First-principles data

Formula; Method; Remark; Result
single-layer WSSe (S side down) supported on Au(111); r²SCAN+rVV10 with HSE06 band edges; this method failed a lab check: a barrier's change between two contacts, against spectra; "Schottky barrier height for electrons 0.602 eV; Schottky barrier height for holes 1.328 eV"
Li(110) on N-ended Ta2N(−12−11) (ε-Fe2N structure); r²SCAN+rVV10; -; "ideal work of separation 2.34 J/m^2; interfacial work of adhesion (bounded above by 2γ of the metal) 1.10 J/m^2; θc 0 deg; interface spacing 1.12 Å"